| Crystal | Symmetry | System | Theory | Remark | Electron affinity (EA) [eV] |
|---|---|---|---|---|---|
| ordered GaSe0.5S0.5 | - | neutral Se monovacancy in a sheet, simulation box of 36 atoms | PBE | doubtful | 4.5 |
| 1T-Sc2CCl2 | P-3m1 | two-dimensional (2D) nanosheet, layer number N = 1 | LDA | - | 5.3 |